Computed values

According to r²SCAN, an unsupported Ø 0.8 nm nanowire with [100] axial orientation, made of scandium trialuminide (Al₃Sc) [Pm3̄m, No. 221] (wire stoichiometry Al₉Sc₃, 12-atom 1D unit cell, alternative spin state, summed moment 0.22 μB/cell, max. local moment 0.07 μB) has an energy per 12-atom cell relative to the nonmagnetic state of -0.004 eV.